Simulation summary

Ti2Ni9Cu (P4/mmm); r2SCAN meta-GGA; wavelength (dip in reflectance): 520 nm; reflectance (dip in reflectance): 62 %
BiCrSe2 (R-3m); r²SCAN+rVV10; wavelength (dip in reflectance): 650 nm; reflectance (dip in reflectance): 42 %